Computed values

crystal  symmetry  system  theory  remark  isotropic HFCC for ¹³C [MHz]  axial component b of the carbon-13 hyperfine tensor (A∥ = a + 2b) [MHz]
C  Fd-3m  Cd on C's site, charge +1, spin 3/2, about Td symmetry, nucleus: C with 4 C at 1.49 to 1.56 Å, 1.49 Å from the atom with the most spin, mean of 12 alike  r²SCAN on HSE06 geometries  in a test radical the isotropic part was over 25% off the all-electron value  -5.24  0.82
4H-silicon carbide  -  Mg substitutional on Si complexed with a P substitutional on C (Mg$_\text{Si}$–P$_\text{C}$), 4H polytype, charge 0, spin 1/2, on the quasi-cubic site of C and the quasi-cubic site of Si, about Cs symmetry, nucleus: C with 3 Si at 1.81 to 1.82 Å and 1 Mg at 2.03 Å, 3.56 Å from the atom with the most spin, mean of 2 alike  r²SCAN on HSE06 geometries  in a test radical the isotropic part was over 25% off the all-electron value  5.18  4.21